Calculated properties

formula & space group & theory & total magnetic moment per atom [μB/atom] \\
\hline
LuGeSe3 & P21/c & HSE06+D3 & 0.00 \\
monoclinic Mg$_{3}$S$_{3}$Cl$_{4}$ & Cm, No. 8 & r²SCAN & 0.00 \\